formula	system	theory	remark	quadrupole coupling C_Q of ¹¹⁵In [MHz]	field-gradient asymmetry η
a-In-Zn-O (cation ratio In:Zn = 5:1)	In atom (with a share of the trapped electrons; neighbours O at 2.10, 2.13 and 2.21 Å; nearest metal Zn at 3.01 Å; 2.43 Å from the defect) at interstitial H (charge -1; as a hydroxyl; nearest metals In at 2.4 Å, In at 2.7 Å, In at 2.8 Å, In at 2.8 Å and Zn at 3.2 Å)	HSE06 on r2SCAN geometries	such values missed their lab check, which had only other elements; a learned potential made the glass; it may ionize in a larger cell; metals trap two of the electrons, and in HSE06 such forms are almost never as stable as charge +1; includes a lasting rearrangement of the glass	-327	0.77